Calculated properties

compound & space group & functional & remark & ΔE$_f$ [eV/atom] \\
\hline
BaSI & C2/m, #12 & HSE06 & - & -1.83 \\
ordered NbSnTe$_{2.5}$S$_{0.5}$Se & Cm, #8 & rVV10 & - & -0.35 \\
Y$_4$CBiSb & Cmcm, #63 & PBEsol & - & -0.80 \\
CaNi$_2$P$_4$ & Fddd, #70 & LDA & doubtful: it includes the strain energy of another functional's geometry & -0.68 \\
RuSn$_2$ & I4/mcm, #140 & PET-MAD-S 1.6 (machine-learned potential) & - & -0.09 \\
NbRhCuIn & F$\bar{4}$3m, #216 & BLYP & doubtful: it includes the strain energy of another functional's geometry & -0.08 \\
Sc$_8$Co$_3$Au$_3$Cu$_2$ & I4/mmm, #139 & r2SCAN & doubtful: it includes the strain energy of another functional's geometry & -0.43 \\
TiBi & P2$_1$3, #198 & HSE06 & - & -0.18 \\